First-principles data

When the initial uptake of SiH3Cl with no inhibitor on Si(110), with one H on each top Si atom versus amorphous SiO2 with 4.1 OH per nm² (precursor at 10 Pa) is calculated with transition-state theory on rev-vdW-DF2//r2SCAN+rVV10 (no better than guessing on published processes) (remark: this method missed its lab check on sticking probabilities; first steps on ideal surfaces, not a film's selectivity; one patch of a glass that a learned potential made; the limits are for a further step that takes 1 s or no time; the slab has a lower form; this approach missed its lab check on selectivity), the lower limit of log10 of the uptake rate on H-terminated Si(110) over that on SiO2 (400 °C) is -9.1, the lower limit of log10 of the uptake rate on H-terminated Si(110) over that on SiO2 (500 °C) is -7.8, the lower limit of log10 of the uptake rate on H-terminated Si(110) over that on SiO2 (600 °C) is -6.8, the upper limit of log10 of the uptake rate on H-terminated Si(110) over that on SiO2 (400 °C) is -7.0, the upper limit of log10 of the uptake rate on H-terminated Si(110) over that on SiO2 (500 °C) is -6.0 and the upper limit of log10 of the uptake rate on H-terminated Si(110) over that on SiO2 (600 °C) is -5.3.